Computed values

Compound  Symmetry  System  Theory  Remark  Result  measured
BaMnFeP₂  -  thin (100)-oriented layer, approximately 8 Å thick, with Co on the outermost Mn sites  vdW-DF2  -  calculated band gap 0.00 eV  -
Ca₂AgGa₆Sn  P4̄m2, tetragonal  -  SG4  -  density of states within about 0.4 eV of the Fermi energy 0.264 states/eV per atom  -
ordered RbLiSe₀.₂₅S₀.₂₅Te₀.₅  I4mm, tetragonal  -  r2SCAN meta-GGA  -  average electron effective mass 0.29 m0  -
Ba₂SrAg (112̄0)  R3m, rhombohedral  film thickness 9.0 Å  PET-MAD-S 1.6 (machine-learned potential)  -  surface energy per unit area 0.42 J/m2  -
CaC12  P6/mmm  sheet, 3 layers  HSE12s  -  calculated band gap 0.00 eV  bulk CaC12 (simple cubic): band gap = 0 eV (a metal, no gap)
FePt3Ga  C2/c  (001) surface, 6.6 Å film  r2SCAN meta-GGA  -  electron work function 4.98 eV  -
V8Sn  I4/mmm  -  DFT-LDA  doubtful: it includes the strain energy of another functional's geometry  formation energy from the elements 0.00 eV per atom  -
ZrAuIn  P63/mmc  -  r2SCAN meta-GGA  -  formation energy from the elements -0.50 eV per atom  -
hcp Ca  -  -  r2SCAN meta-GGA  -  density of states within about 0.2 eV of the Fermi energy 1.207 states/eV per atom; Fermi-surface average of vF 4.025 10⁵ m/s  -
LaOH  R-3m  (11-20) surface, 8.0 Å film  DFT (PBEsol)  -  EA 1.34 eV  -
Mg₂YAg  Cmcm, orthorhombic  Hf-for-Y substitution (HfY), 1 out of 8  r2SCAN meta-GGA  -  lattice parameter a 4.072 angstrom; b 10.75 angstrom; cell parameter along the c axis 8.406 angstrom; average bond length at the dopant site (13 nearest neighbors) 3.279 angstrom; change in cell volume per atom -1.427 %  -
MgAuZn₂ (100)  I4/mmm, tetragonal  film thickness 10.1 Å  r2SCAN meta-GGA  -  surface energy per unit area 1.08 J/m2  -